DFT results

Q: What does HSE06 on r2SCAN geometries give for Si-doped AlP (F-43m, 3.8×10²⁰ cm⁻³, 1.56% of Al sites substituted) (periodically doped with neutral impurities, r2SCAN cell parameters from before doping, excluding SOC) (remark: not checked against measurements)?
A: The rigid-band EF − E_CBM of the pure host at equal electron concentration is 0.241 eV and the g(EF) of the undoped host in the rigid-band model at equal electron concentration is 2.6e+21 per eV per cm³.